DFT results

r²SCAN+rVV10 predicts that non-crystalline Sb-S-As (32 at.% S and 8 at.% As, balance Sb) (remark: a learned potential made the glass; this method failed its lab check; its conductivities tend to be low) has a Allen-Feldman thermal conductivity (600 K) of 0.172 W/(m K). r²SCAN+rVV10 predicts that non-crystalline AlHfON (23.6 at.% Al, 18.5 at.% Hf, 29 at.% O and 29 at.% N) (remark: a learned potential made the glass; this method failed its lab check; its conductivities tend to be low) has a Allen-Feldman thermal conductivity (600 K) of 0.988 W/(m K). r²SCAN+rVV10 gives non-crystalline Te-Sb (29 at.% Sb, balance Te) (remark: a learned potential made the glass; this method failed its lab check; its conductivities tend to be low) a Allen-Feldman thermal conductivity (100 K) of 0.146 W/(m K), a Allen-Feldman thermal conductivity (150 K) of 0.152 W/(m K), a Allen-Feldman thermal conductivity (200 K) of 0.154 W/(m K), a Allen-Feldman thermal conductivity (250 K) of 0.156 W/(m K), a Allen-Feldman thermal conductivity (400 K) of 0.157 W/(m K) and a Allen-Feldman thermal conductivity (500 K) of 0.157 W/(m K). r²SCAN+rVV10 gives non-crystalline Se-Sb (43 at.% Sb, balance Se) (remark: a learned potential made the glass; this method failed its lab check; its conductivities tend to be low) a Allen-Feldman thermal conductivity (100 K) of 0.174 W/(m K), a Allen-Feldman thermal conductivity (150 K) of 0.186 W/(m K), a Allen-Feldman thermal conductivity (200 K) of 0.191 W/(m K), a Allen-Feldman thermal conductivity (250 K) of 0.194 W/(m K), a Allen-Feldman thermal conductivity (400 K) of 0.197 W/(m K) and a Allen-Feldman thermal conductivity (500 K) of 0.197 W/(m K). r²SCAN+rVV10 predicts that non-crystalline ITO (In:Sn = 95:5) (remark: a learned potential made the glass; this method failed its lab check; its conductivities tend to be low) has a Allen-Feldman thermal conductivity (100 K) of 0.459 W/(m K), a Allen-Feldman thermal conductivity (150 K) of 0.602 W/(m K), a Allen-Feldman thermal conductivity (200 K) of 0.700 W/(m K), a Allen-Feldman thermal conductivity (250 K) of 0.766 W/(m K), a Allen-Feldman thermal conductivity (400 K) of 0.864 W/(m K) and a Allen-Feldman thermal conductivity (500 K) of 0.892 W/(m K). r²SCAN+rVV10 gives non-crystalline SiMgON (28.3 at.% Si, 12.1 at.% Mg, 41.1 at.% O and 18.5 at.% N) (remark: a learned potential made the glass; this method failed its lab check; its conductivities tend to be low) a Allen-Feldman thermal conductivity (100 K) of 0.487 W/(m K), a Allen-Feldman thermal conductivity (150 K) of 0.729 W/(m K), a Allen-Feldman thermal conductivity (200 K) of 0.901 W/(m K), a Allen-Feldman thermal conductivity (250 K) of 1.02 W/(m K), a Allen-Feldman thermal conductivity (400 K) of 1.24 W/(m K) and a Allen-Feldman thermal conductivity (500 K) of 1.31 W/(m K). r²SCAN+rVV10 gives non-crystalline C:H (43 at.% H, ρ = 1.825 g/cm³) (remark: a learned potential made the glass; this method failed its lab check; its conductivities tend to be low) a Allen-Feldman thermal conductivity (100 K) of 0.359 W/(m K), a Allen-Feldman thermal conductivity (150 K) of 0.558 W/(m K), a Allen-Feldman thermal conductivity (200 K) of 0.724 W/(m K), a Allen-Feldman thermal conductivity (250 K) of 0.859 W/(m K), a Allen-Feldman thermal conductivity (400 K) of 1.14 W/(m K) and a Allen-Feldman thermal conductivity (500 K) of 1.25 W/(m K). r²SCAN+rVV10 gives amorphous Si56Mg44 oxynitride with 21% N (remark: a learned potential made the glass; this method failed its lab check; its conductivities tend to be low) a Allen-Feldman thermal conductivity (100 K) of 0.512 W/(m K), a Allen-Feldman thermal conductivity (150 K) of 0.761 W/(m K), a Allen-Feldman thermal conductivity (200 K) of 0.934 W/(m K), a Allen-Feldman thermal conductivity (250 K) of 1.06 W/(m K), a Allen-Feldman thermal conductivity (400 K) of 1.26 W/(m K) and a Allen-Feldman thermal conductivity (500 K) of 1.32 W/(m K). r²SCAN+rVV10 predicts that non-crystalline niobium zirconium tellurium oxide (Nb0.58Zr0.18Te0.24O2.29) (remark: a learned potential made the glass; this method failed its lab check; its conductivities tend to be low) has a Allen-Feldman thermal conductivity (100 K) of 0.380 W/(m K), a Allen-Feldman thermal conductivity (150 K) of 0.518 W/(m K), a Allen-Feldman thermal conductivity (200 K) of 0.615 W/(m K), a Allen-Feldman thermal conductivity (250 K) of 0.685 W/(m K), a Allen-Feldman thermal conductivity (400 K) of 0.802 W/(m K) and a Allen-Feldman thermal conductivity (500 K) of 0.839 W/(m K). r²SCAN+rVV10 gives amorphous As12Se88 (remark: a learned potential made the glass; this method failed its lab check; its conductivities tend to be low) a Allen-Feldman thermal conductivity (100 K) of 0.127 W/(m K), a Allen-Feldman thermal conductivity (150 K) of 0.133 W/(m K), a Allen-Feldman thermal conductivity (200 K) of 0.135 W/(m K), a Allen-Feldman thermal conductivity (250 K) of 0.137 W/(m K), a Allen-Feldman thermal conductivity (400 K) of 0.138 W/(m K) and a Allen-Feldman thermal conductivity (500 K) of 0.138 W/(m K). r²SCAN+rVV10 predicts that amorphous Sn61Ga32Zn7 oxide (remark: a learned potential made the glass; this method failed its lab check; its conductivities tend to be low) has a Allen-Feldman thermal conductivity (600 K) of 0.978 W/(m K). r²SCAN+rVV10 gives non-crystalline silicon sodium zinc oxide (Si0.8Na0.15Zn0.05O1.725) (remark: a learned potential made the glass; this method failed its lab check; its conductivities tend to be low) a Allen-Feldman thermal conductivity (600 K) of 1.05 W/(m K). r²SCAN+rVV10 gives non-crystalline tin silicon indium oxide (Sn0.56Si0.23In0.21O1.895) (remark: a learned potential made the glass; this method failed its lab check; its conductivities tend to be low) a Allen-Feldman thermal conductivity (100 K) of 0.388 W/(m K), a Allen-Feldman thermal conductivity (150 K) of 0.510 W/(m K), a Allen-Feldman thermal conductivity (200 K) of 0.592 W/(m K), a Allen-Feldman thermal conductivity (250 K) of 0.648 W/(m K), a Allen-Feldman thermal conductivity (400 K) of 0.737 W/(m K) and a Allen-Feldman thermal conductivity (500 K) of 0.764 W/(m K). r²SCAN+rVV10 gives non-crystalline SiN0.053 (ρ = 2.368 g/cm³) (remark: a learned potential made the glass; this method failed its lab check; its conductivities tend to be low) a Allen-Feldman thermal conductivity (600 K) of 0.841 W/(m K). r²SCAN+rVV10 predicts that non-crystalline AlSiHfLaON (28.1 at.% Al, 5.6 at.% Si, 3.6 at.% Hf, 2.8 at.% La, 50.3 at.% O and 9.6 at.% N) (remark: a learned potential made the glass; this method failed its lab check; its conductivities tend to be low) has a Allen-Feldman thermal conductivity (600 K) of 1.35 W/(m K). r²SCAN+rVV10 gives non-crystalline IZO (In:Zn = 86:14) (remark: a learned potential made the glass; this method failed its lab check; its conductivities tend to be low) a Allen-Feldman thermal conductivity (100 K) of 0.461 W/(m K), a Allen-Feldman thermal conductivity (150 K) of 0.600 W/(m K), a Allen-Feldman thermal conductivity (200 K) of 0.696 W/(m K), a Allen-Feldman thermal conductivity (250 K) of 0.759 W/(m K), a Allen-Feldman thermal conductivity (400 K) of 0.854 W/(m K) and a Allen-Feldman thermal conductivity (500 K) of 0.881 W/(m K). r²SCAN+rVV10 predicts that non-crystalline As-Se-Sb (34 at.% Se and 31 at.% Sb, balance As) (remark: a learned potential made the glass; this method failed its lab check; its conductivities tend to be low) has a Allen-Feldman thermal conductivity (100 K) of 0.143 W/(m K), a Allen-Feldman thermal conductivity (150 K) of 0.151 W/(m K), a Allen-Feldman thermal conductivity (200 K) of 0.154 W/(m K), a Allen-Feldman thermal conductivity (250 K) of 0.156 W/(m K), a Allen-Feldman thermal conductivity (400 K) of 0.157 W/(m K) and a Allen-Feldman thermal conductivity (500 K) of 0.158 W/(m K). r²SCAN+rVV10 predicts that amorphous Sb41Te31Se28 (remark: a learned potential made the glass; this method failed its lab check; its conductivities tend to be low) has a Allen-Feldman thermal conductivity (600 K) of 0.178 W/(m K). r²SCAN+rVV10 gives non-crystalline Te-Ge-Sb (20 at.% Ge and 13 at.% Sb, balance Te) (remark: a learned potential made the glass; this method failed its lab check; its conductivities tend to be low) a Allen-Feldman thermal conductivity (100 K) of 0.147 W/(m K), a Allen-Feldman thermal conductivity (150 K) of 0.153 W/(m K), a Allen-Feldman thermal conductivity (200 K) of 0.155 W/(m K), a Allen-Feldman thermal conductivity (250 K) of 0.156 W/(m K), a Allen-Feldman thermal conductivity (400 K) of 0.157 W/(m K) and a Allen-Feldman thermal conductivity (500 K) of 0.157 W/(m K). r²SCAN+rVV10 gives non-crystalline H-Si-N-O (30 at.% Si, 14 at.% N and 10 at.% O, balance H, ρ = 1.978 g/cm³) (remark: a learned potential made the glass; this method failed its lab check; its conductivities tend to be low) a Allen-Feldman thermal conductivity (600 K) of 0.692 W/(m K). r²SCAN+rVV10 gives non-crystalline Ti/Si-doped HfO2 (12 cation % Ti and 11 cation % Si) (remark: a learned potential made the glass; this method failed its lab check; its conductivities tend to be low) a Allen-Feldman thermal conductivity (600 K) of 0.954 W/(m K). r²SCAN+rVV10 gives non-crystalline Te-Se-Ge (34 at.% Se and 30 at.% Ge, balance Te) (remark: a learned potential made the glass; this method failed its lab check; its conductivities tend to be low) a Allen-Feldman thermal conductivity (100 K) of 0.121 W/(m K), a Allen-Feldman thermal conductivity (150 K) of 0.126 W/(m K), a Allen-Feldman thermal conductivity (200 K) of 0.129 W/(m K), a Allen-Feldman thermal conductivity (250 K) of 0.130 W/(m K), a Allen-Feldman thermal conductivity (400 K) of 0.131 W/(m K) and a Allen-Feldman thermal conductivity (500 K) of 0.132 W/(m K). r²SCAN+rVV10 predicts that non-crystalline Hf-Ti-O (cation ratio Hf:Ti = 56:44) (remark: a learned potential made the glass; this method failed its lab check; its conductivities tend to be low) has a Allen-Feldman thermal conductivity (600 K) of 1.07 W/(m K). r²SCAN+rVV10 gives non-crystalline S-Si-Ge-Te (24 at.% Si, 22 at.% Ge and 6 at.% Te, balance S) (remark: a learned potential made the glass; this method failed its lab check; its conductivities tend to be low) a Allen-Feldman thermal conductivity (100 K) of 0.168 W/(m K), a Allen-Feldman thermal conductivity (150 K) of 0.188 W/(m K), a Allen-Feldman thermal conductivity (200 K) of 0.198 W/(m K), a Allen-Feldman thermal conductivity (250 K) of 0.204 W/(m K), a Allen-Feldman thermal conductivity (400 K) of 0.212 W/(m K) and a Allen-Feldman thermal conductivity (500 K) of 0.215 W/(m K). r²SCAN+rVV10 predicts that non-crystalline hafnium aluminum lanthanum oxide (Hf0.9Al0.05La0.05O1.95) (remark: a learned potential made the glass; this method failed its lab check; its conductivities tend to be low) has a Allen-Feldman thermal conductivity (100 K) of 0.413 W/(m K), a Allen-Feldman thermal conductivity (150 K) of 0.570 W/(m K), a Allen-Feldman thermal conductivity (200 K) of 0.692 W/(m K), a Allen-Feldman thermal conductivity (250 K) of 0.781 W/(m K), a Allen-Feldman thermal conductivity (400 K) of 0.926 W/(m K) and a Allen-Feldman thermal conductivity (500 K) of 0.972 W/(m K). r²SCAN+rVV10 gives non-crystalline tungsten lead tellurium oxide (W0.4Pb0.36Te0.24O2.04) (remark: a learned potential made the glass; this method failed its lab check; its conductivities tend to be low) a Allen-Feldman thermal conductivity (600 K) of 0.456 W/(m K). r²SCAN+rVV10 predicts that non-crystalline BC (ρ = 2.099 g/cm³) (remark: a learned potential made the glass; this method failed its lab check; its conductivities tend to be low) has a Allen-Feldman thermal conductivity (600 K) of 2.31 W/(m K). r²SCAN+rVV10 predicts that non-crystalline aluminum silicon phosphorus oxide (Al0.51Si0.37P0.12O1.805) (remark: a learned potential made the glass; this method failed its lab check; its conductivities tend to be low) has a Allen-Feldman thermal conductivity (600 K) of 1.20 W/(m K). r²SCAN+rVV10 gives non-crystalline lanthanum tellurium oxide (La0.31Te0.69O1.845) (remark: a learned potential made the glass; this method failed its lab check; its conductivities tend to be low) a Allen-Feldman thermal conductivity (100 K) of 0.304 W/(m K), a Allen-Feldman thermal conductivity (150 K) of 0.379 W/(m K), a Allen-Feldman thermal conductivity (200 K) of 0.428 W/(m K), a Allen-Feldman thermal conductivity (250 K) of 0.462 W/(m K), a Allen-Feldman thermal conductivity (400 K) of 0.518 W/(m K) and a Allen-Feldman thermal conductivity (500 K) of 0.535 W/(m K). r²SCAN+rVV10 predicts that amorphous Sn49Zn26In25 oxide (remark: a learned potential made the glass; this method failed its lab check; its conductivities tend to be low) has a Allen-Feldman thermal conductivity (100 K) of 0.444 W/(m K), a Allen-Feldman thermal conductivity (150 K) of 0.582 W/(m K), a Allen-Feldman thermal conductivity (200 K) of 0.676 W/(m K), a Allen-Feldman thermal conductivity (250 K) of 0.741 W/(m K), a Allen-Feldman thermal conductivity (400 K) of 0.842 W/(m K) and a Allen-Feldman thermal conductivity (500 K) of 0.872 W/(m K). r²SCAN+rVV10 gives amorphous Hf54Al46 oxynitride with 50% N (remark: a learned potential made the glass; this method failed its lab check; its conductivities tend to be low) a Allen-Feldman thermal conductivity (100 K) of 0.348 W/(m K), a Allen-Feldman thermal conductivity (150 K) of 0.500 W/(m K), a Allen-Feldman thermal conductivity (200 K) of 0.624 W/(m K), a Allen-Feldman thermal conductivity (250 K) of 0.720 W/(m K), a Allen-Feldman thermal conductivity (400 K) of 0.885 W/(m K) and a Allen-Feldman thermal conductivity (500 K) of 0.939 W/(m K). r²SCAN+rVV10 gives non-crystalline Se-Sb (31 at.% Sb, balance Se) (remark: a learned potential made the glass; this method failed its lab check; its conductivities tend to be low) a Allen-Feldman thermal conductivity (100 K) of 0.144 W/(m K), a Allen-Feldman thermal conductivity (150 K) of 0.153 W/(m K), a Allen-Feldman thermal conductivity (200 K) of 0.156 W/(m K), a Allen-Feldman thermal conductivity (250 K) of 0.158 W/(m K), a Allen-Feldman thermal conductivity (400 K) of 0.160 W/(m K) and a Allen-Feldman thermal conductivity (500 K) of 0.160 W/(m K).